First-principles data

crystal  case  theory  remark  TS bond length of the reacting Ru–O pair [Å]  TS bond length of the reacting Ru–C pair [Å]
methylated amorphous SiO2 with 2.8 Si-CH3/nm² and 1.4 OH/nm² (model of SiOCH)  reaction RuCpEt(CO)2 → Ru(C5H5)Et(CO)* + CO (RuCpEt(CO)2 = dicarbonyl(cyclopentadienyl)(ethyl)ruthenium) at a full inhibitor layer of (dimethylamino)trimethylsilane (bound by SiMe3(NMe2) + H* → SiC3H9* + C2H7N; 0.7 per nm²), 1.45 nm² cell  r²SCAN+rVV10  an unconfirmed saddle; one patch of a glass that a learned potential made; the slab may have a lower form  3.14  2.99